Simulation summary

At the r²SCAN level, Ru (P6₃/mmc, hexagonal) (stretched along [0001], otherwise unconstrained) (remark: past the first instability in r2SCAN) shows a tensile Cauchy stress σ at a strain of 7.5% of 35.9 GPa, a tensile Cauchy stress σ at a strain of 10% of 43.9 GPa, a tensile Cauchy stress σ at a strain of 12.5% of 49.7 GPa, a tensile Cauchy stress σ at a strain of 15% of 52.7 GPa, a tensile Cauchy stress σ at a strain of 17.5% of 53.2 GPa and a tensile Cauchy stress σ at a strain of 20% of 52.5 GPa.

At the LAK on r2SCAN geometries level, an In atom (bonded to 5 O; 3.92 Å from the defect) at an O vacancy (charge 0; the missing O was bonded to 2 In and 2 Ga; nearest metals Ga at 1.8 Å, In at 1.9 Å, Ga at 2.2 Å, In at 2.7 Å and Ga at 3.3 Å) in amorphous indium-gallium oxide (3:1 In:Ga) (remark: such values missed their lab check, which had only other elements; a learned potential made the glass; it may ionize in a larger cell) shows a ¹¹⁵In NQCC (C_Q) of -204 MHz.

At the r2SCAN on HSE06 geometries level, the N–Mg complex (N_O–Mg_Si) in α-quartz SiO₂ (charge +2, spin 1/2, about C1 symmetry, nucleus: O with 1 N at 1.31 Å and 1 Si at 1.69 Å, 1.31 Å from the atom with the most spin) shows a ¹⁷O quadrupole coupling constant of -11.7 MHz and an integrated spin magnetization in the atom's Voronoi volume of 0.128 electrons.

According to r2SCAN+rVV10, a loss peak (mostly the Si-H stretch of SiH bonded to three Si) in the infrared difference spectrum (after less before, reacting groups only, field normal to the surface, 20 cm-1 line width) of the step Si-H* + MoCl5 → Si-MoCl4* + HCl on (2×1)-reconstructed Si(100) surface with each dimer atom capped by a single H (1.2 nm² per periodic cell) (remark: not checked against measurements; this method's intensities are noisy on Si and Ge, and weak ones by twofold or more; the product may have lower forms) has a decrease in IR intensity per cell (single-line equivalent, matched by peak height) of 85 km/mol.

At the LAK on r2SCAN geometries level, an O atom (bonded to 2 In, 1 Ga and 1 Zn at 1.95 to 2.37 Å) in low-density non-crystalline InGaZnO₄ (mass density 5.53 g/cm³) (pristine, quenched model 7) (remark: such values missed their lab check; a learned potential made the glass) shows a ¹⁷O quadrupolar coupling constant C_Q of 2.72 MHz.

At the B2GP-PLYP-D3(BJ)//ωB97X-D3(BJ) level, the gas-phase dissociative ionization e⁻ + TiCl(NH2)3 → Ti(NH2)3 + Cl⁺ + 2 e⁻ (remark: not checked against measurements) shows a thermochemical threshold E_th(0 K) of 17.52 eV.

According to r2SCAN+rVV10, the reaction Si-N + NH3 → Si-NH2 + H-N of one molecule with one Si-N bond in Si₅₂N₅₆H₁₆ model of Si-rich a-SiN:H with 13% hydrogen content (representative scissile bond of 1.75 Å, attacked Si center 4-fold coordinated by N, departing N 3-fold by Si, angled 118° and 127° from that bond) (remark: this method missed its lab check on reaction energies; the glass is a bond-switching model; the attacked bond doesn't fully break) has a change in Gibbs free energy on reaction at 1 bar per gaseous species and 25 °C of 2.29 eV, a change in Gibbs free energy on reaction at 1 bar per gaseous species and 400 °C of 2.92 eV and a change in Gibbs free energy on reaction at 1 bar per gaseous species and 900 °C of 3.71 eV.

At the transition-state theory on ωB97M-V//r2SCAN+rVV10 level, the reaction acetone → C3H5O* + H* (as an enolate) on amorphous Al₂O₃ with 7.2 OH/nm² (in-plane cell area 1.11 nm², pressure of the gas 10 Pa) (remark: r2SCAN+rVV10 missed its lab check on sticking probabilities; a lower path may exist; includes a surface proton's move; one patch of a glass that a learned potential made; other bonds change too; the product can fall back, so it assumes a further step that takes 1 s; the slab has a lower form; with estimated vibrations) shows a log₁₀ of the net reaction rate per surface site (s⁻¹) at 150 °C, side reactions ignored of -8.3, a log₁₀ of the net reaction rate per surface site (s⁻¹) at 250 °C, side reactions ignored of -9.7, a log₁₀ of the net reaction rate per surface site (s⁻¹) at 350 °C, side reactions ignored of -10.6 and a log₁₀ of the net reaction rate per surface site (s⁻¹) at 450 °C, side reactions ignored of -11.2.

At the RPBE//rev-vdW-DF2 level, the formation of 2 boron adatoms from adsorbed B2 on silicon-terminated tetragonal MoSi₂(112) (remark: not checked against measurements; the surface itself rearranges; an adsorbed atom has sunk below the surface) shows a reaction energy with each species adsorbed separately of 0.00 eV.

According to r2SCAN+rVV10 + transition-state theory with a kT/h prefactor, an O vacancy near the interface of amorphous SiO₂ on single-layer MoS₂ (2.5 Å into the amorphous SiO2 from interface 1, total charge 0, reaction: Si-Si + H2 → Si-H + H-Si) (remark: one path at one site in one model; not checked against measurements) has a log10 of the forward rate constant (s⁻¹) from the ZPE-corrected barrier at 125 °C of -11.7, a log10 of the forward rate constant (s⁻¹) from the ZPE-corrected barrier at 400 °C of -1.4, a log10 k_−1 (k_−1 in s⁻¹, reverse step, ZPE-corrected) at 125 °C of -29.7 and a log10 k_−1 (k_−1 in s⁻¹, reverse step, ZPE-corrected) at 400 °C of -12.1.

According to r²SCAN, an In atom (neighbours O at 2.09, 2.13, 2.14, 2.20, 2.26 and 2.47 Å; nearest metal In at 3.01 Å; 3.71 Å from the defect) at interstitial H (charge 0; as H on metal; nearest metals In at 2.0 Å, In at 2.1 Å, Zn at 3.1 Å, In at 3.2 Å and In at 3.5 Å) in amorphous indium-zinc oxide (5:1 In:Zn) (remark: a learned potential made the glass; the structure isn't a minimum in HSE06; this method's Ga and In couplings were 30 to 70% too small in two measured radicals; the isotropic part lacks core polarization; this form is never the stable one in HSE06) has a ¹¹⁵In isotropic hyperfine coupling constant of -82.3 MHz, a principal hyperfine parameter A_ii of ¹¹⁵In (smallest in magnitude) of -80.2 MHz, a principal value of A(¹¹⁵In) with the second-largest magnitude of -82.8 MHz and a ¹¹⁵In HFCC (largest-magnitude principal component) of -83.9 MHz.

At the ωB97M(2) with measured sublimation enthalpies level, the reaction Mo((CH3)3CN)2(N(CH3)2)2(g) + 6 H2(g) → Mo(s) + 2 CH3NCH2(g) + N2(g) + 8 CH4(g) (remark: the same calculation in ωB97M-V missed its lab check) shows a ΔH_298K for the reaction of -3.51 eV.